DFT-PBEsol run on LiGaTe2 (P-4m2, No. 115) (remark: doubtful) finished: harmonic average of the effective mass of holes over crystal directions = 0.302 m_0
PET-OMat-S (machine-learned potential) run on B3N2P (I-4m2, No. 119) finished: ΔEf = -0.53 eV/atom
DFT-PBEsol run on Al3InSe4 (Pm-3m), -0.8% uniaxial strain along [110] (remark: without LO-TO splitting) finished: maximum zone-center phonon frequency (no LO-TO splitting) = 187 cm^-1
PBEsol+DMFT run on Pd3Se2 (R32, No. 155) finished: largest long-lived d-shell local moment in the paramagnetic state = 0.024 Bohr magnetons, instantaneous d-shell moment (maximum over sites) = 0.828 Bohr magnetons, quasiparticle mass renormalisation = 1.084
DFT-PBEsol run on Zr3C2 (P-3m1, No. 164), +0.75% biaxial strain in the (11-20) plane finished: minimum optical phonon frequency ω_min at the Γ point (imaginary modes negative) = 122.0 cm^-1
mBEEF run on Ag2HgGeS4 (I-42m, No. 121), -3% biaxial strain in the (001) plane, other dimensions held finished: strain-induced change in total energy = 18.95 meV per atom, direction-averaged in-plane stress σip (positive for tension) = -4.503 GPa
DFT-r2SCAN run on RbTlPdF3Br (Pm), +1% biaxial strain in the (001) plane finished: volume = 22.6 Å3/atom
DFT-r2SCAN run on Hf2TaNbC4 (P2/m), on the lattice of Ti2TaNbC4 finished: mean NN distance = 2.188 angstrom, avg. NN distance at the Hf site (6 neighbors) = 2.224 angstrom
BLYP run on LaZnAsO (R-3m, No. 166) finished: ΔEf = -2.01 eV/atom
DFT-PBEsol run on Au2Ge2BiSb (Pm, No. 6), +0.5% uniaxial strain along [001] (remark: without LO-TO splitting) finished: maximum zone-center phonon frequency (no LO-TO splitting) = 158 cm^-1
HSE12s run on VTi2SiC4 (P3m1, No. 156), -1% uniaxial strain along [11-20] finished: calculated electronic band gap = 0.00 eV
DFT-PBEsol run on δ-Pd2Al3, +2% biaxial strain in the (11-20) plane (remark: without LO-TO splitting) finished: maximum zone-center phonon frequency (no LO-TO splitting) = 328 cm^-1